DFT results

TPSS run on Mg4SnSiGe2O12 (P1, no. 1) (remark: doubtful: it includes the strain energy of another functional's geometry) finished: energy of mixing ΔE_mix (reference states: Mg2SnGeO6 and Mg2SiGeO6, both in space group Cm) = -20.97 meV/atom